crystal; symmetry; case; functional; result
MoSi2-type Au2Al; -; +0.5% (001) biaxial strain; GGA-PBEsol; frequency of the lowest Γ-point optical mode (negative values denote imaginary frequencies) 92.69 cm^-1
Co3Cu; P4/mmm; -; LDA; frequency of the lowest Γ-point optical mode (negative values denote imaginary frequencies) 154.9 cm^-1
SrMg2InSn; I4mm; applied [110]–[001] shear of +1.8%; r²SCAN; frequency of the lowest Γ-point optical mode (negative values denote imaginary frequencies) 73.06 cm^-1
ordered Mg0.5Hg0.5O; R-3m; -; PBEsol+D3(BJ); "frequency of the lowest Γ-point optical mode (negative values denote imaginary frequencies) 127.5 cm^-1; average ε∞ 5.523; isotropically averaged refractive index n(λ → ∞) 2.350; double refraction (ne − no) 0.291"
BaSrPdAl; R3m; -; PET-OMat-S (machine-learned potential); frequency of the lowest Γ-point optical mode (negative values denote imaginary frequencies) 48.72 cm^-1
RhPt2Mg3; P4/mmm; -; MACE-MPA-0 (machine-learned potential); frequency of the lowest Γ-point optical mode (negative values denote imaginary frequencies) 80.67 cm^-1
Ta4Cr; R-3m; -; GGA-PBEsol; frequency of the lowest Γ-point optical mode (negative values denote imaginary frequencies) 125.2 cm^-1
Cd4HgSeTe4; I-4; uniaxial strain ∥ [110]: +1.2%; Stillinger-Weber (force field); frequency of the lowest Γ-point optical mode (negative values denote imaginary frequencies) 65.95 cm^-1
YTaO4; Cmc21; -; HSE; frequency of the lowest Γ-point optical mode (negative values denote imaginary frequencies) 75.24 cm^-1
InHCl; I4/mmm; -; GGA-PBEsol; "frequency of the lowest Γ-point optical mode (negative values denote imaginary frequencies) 32.93 cm^-1; average ε∞ 4.401; isotropically averaged refractive index n(λ → ∞) 2.098"
SrAgBi; P6_3mc; at the lattice parameters of CaAgBi; LDA; frequency of the lowest Γ-point optical mode (negative values denote imaginary frequencies) 71.57 cm^-1
HfPtRhIn; F-43m; -; GGA-PBEsol; frequency of the lowest Γ-point optical mode (negative values denote imaginary frequencies) 84.72 cm^-1
GaB4N3P2; Imm2; -; r²SCAN; frequency of the lowest Γ-point optical mode (negative values denote imaginary frequencies) 105.5 cm^-1
Ba2Cu2STeSe; Cm; +1% (001) biaxial strain; PET-MAD-S 1.6 (machine-learned potential); frequency of the lowest Γ-point optical mode (negative values denote imaginary frequencies) 47.20 cm^-1
BaBiAsO6; P312; -; r2SCAN+D3(BJ); "frequency of the lowest Γ-point optical mode (negative values denote imaginary frequencies) 93.64 cm^-1; average ε∞ 3.808; isotropically averaged refractive index n(λ → ∞) 1.952; double refraction (ne − no) -0.274"
NaLaTe2; R-3m; -; r2SCAN+D3(BJ); "frequency of the lowest Γ-point optical mode (negative values denote imaginary frequencies) 90.39 cm^-1; average ε∞ 6.435; isotropically averaged refractive index n(λ → ∞) 2.537; double refraction (ne − no) -0.275"